Within rVV10, C6H16I2N2Pd (C2/c) (under 2 GPa pressure) (remark: doubtful) is found to have a hole mass (harmonic mean over directions) of 1.790 m_e.